Calculated properties

Compound	Case	Method	Remark	Reverse activation energy [eV]	ΔE = E<sub>final</sub> − E<sub>initial</sub> [eV]
V_O defect in the interface region of a-SiO<sub>2</sub> on a-InGaZnO<sub>4</sub>, interface model 2	6.6 Å into the amorphous InGaZnO4 from interface 1, total charge +1, reaction: H in the O vacancy → the vacancy + H on a nearby anion	HSE06	one path at one site in one model; the products have a lower arrangement; not checked against measurements	1.21	0.21